First-principles data

Within RPBE//rev-vdW-DF2, MoO2Br2* → MoO2Br* + Br* on Mo(110) already carrying 7.1 × 10¹⁴ NH/cm² (surface cell area 1.12 nm²) (remark: the layer rearranges into a higher form than its reference, and a lower one may exist; the layer has a lower arrangement that the search missed; the search may have missed a lower arrangement of the layer) is found to have a reaction barrier measured from the adsorbed reactant of 0.92 eV.

Within optB88-vdW//rev-vdW-DF2, bond cleavage in NH3* yielding NH2* and H* on the (0001) facet of Ru after preadsorption of 1.3 C5H4Et per nm² (surface cell area 1.59 nm²) (remark: the same calculation in rev-vdW-DF2 missed its lab check on clean surfaces' barriers) is found to have a reaction barrier measured from the adsorbed reactant of 1.26 eV and a reverse activation barrier from the separately adsorbed products of 1.41 eV.

the dissociation of SiCl* into Cl* and Si* on Si-terminated C54 TiSi2(111) was studied in r²SCAN+rVV10//rev-vdW-DF2 (remark: the same calculation in rev-vdW-DF2 missed its lab check), where its reaction barrier measured from the adsorbed reactant equals 0.55 eV.

the surface reaction CCHCHCHC_ads → CHCHCHC_ads + C_ads over Rh(111) was studied in r²SCAN+rVV10//rev-vdW-DF2 (remark: the same calculation in rev-vdW-DF2 missed its lab check; the slab's lower magnetic state isn't used), where its reaction barrier measured from the adsorbed reactant equals 1.68 eV.

Within rev-vdW-DF2, Ir–H bond scission of IrH* to Ir* + H* over Ir(111) (remark: this method missed its lab check) is found to have a reaction barrier measured from the adsorbed reactant of 0.40 eV.

I atom transfer from adsorbed AlHI to the Al-terminated θ-CuAl2(001) surface, leaving AlH* was studied in RPBE//rev-vdW-DF2, where its reaction barrier measured from the adsorbed reactant equals 0.19 eV.

the reaction SiO* → O* + Si* on Mo/Si-terminated tetragonal MoSi2(110) was studied in r²SCAN+rVV10//rev-vdW-DF2 (remark: the same calculation in rev-vdW-DF2 missed its lab check), where its reaction barrier measured from the adsorbed reactant equals 0.28 eV and its apparent activation barrier, referenced to the gas-phase reactant equals -2.40 eV.

Within rev-vdW-DF2, the elementary step CH2C(CH2)N* → CH2CN* + CH2* on Ni-terminated δ-phase Ni2Si(100) (b < a < c setting) (remark: this method missed its lab check) is found to have a reaction barrier measured from the adsorbed reactant of 1.36 eV.

Within r²SCAN+rVV10//rev-vdW-DF2, the reaction SiICH2CHCH2* → SiCH2CHCH2* + I* on Si-terminated IrSi(011) (axes b < a < c) (remark: the same calculation in rev-vdW-DF2 missed its lab check) is found to have a reaction barrier measured from the adsorbed reactant of 0.54 eV.

C–O bond scission in cyclo[CH(O)CHCHCHCH]* to give C5H5* and O* on Ni(111) was studied in optB88-vdW//rev-vdW-DF2 (remark: the same calculation in rev-vdW-DF2 missed its lab check), where its reaction barrier measured from the adsorbed reactant equals 0.41 eV.

Within rev-vdW-DF2, the reaction CCCHCHCHO* → CHCHCHCC* + O* on Cu(111) (remark: this method missed its lab check) is found to have a reaction barrier measured from the adsorbed reactant of 1.55 eV.

Within RPBE//rev-vdW-DF2, the fragmentation Ta(HBr)NBr(a) → TaNBr(a) + HBr(a) on (10-11)-oriented ε-TaN with nitrogen termination is found to have a reaction barrier measured from the adsorbed reactant of 0.08 eV.

Within RPBE//rev-vdW-DF2, the reaction NiCp(NO)* → Ni(NO)* + (Cp)* on Ni/Si-terminated NiSi(111) (remark: DFT didn't follow the whole path) is found to have a reaction barrier measured from the adsorbed reactant of 1.53 eV and an apparent activation barrier, referenced to the gas-phase reactant of 0.20 eV.

Al3Sc(111), Al/Sc-terminated: cyclo[C(CH2)CCHCHCH]* → cyclo[C(CH)CCHCHCH]* + H* was studied in r²SCAN+rVV10//rev-vdW-DF2 (remark: the same calculation in rev-vdW-DF2 missed its lab check), where its reaction barrier measured from the adsorbed reactant equals 1.10 eV.

Within RPBE//rev-vdW-DF2, the reaction Ru(EtCp)2* → Ru(cyclo[C(CHCH3)CHCHCHCH])(EtCp)* + H* on Ru/Si-terminated CsCl-type RuSi(110) (remark: the reactant is unbound in this method, so this means little; the top lies below the separated reactants or products) is found to have a reaction barrier measured from the adsorbed reactant of 1.17 eV.

Within RPBE//rev-vdW-DF2, the reaction Al(CH3CH(CH2)CH3)(iPr-amd)* → Al(iPr-amd)* + CH3CH(CH2)CH3* on Al/Ni-terminated NiAl(110) (iPr-amd: N,N'-diisopropylacetamidinate) is found to have a reaction barrier measured from the adsorbed reactant of 0.52 eV.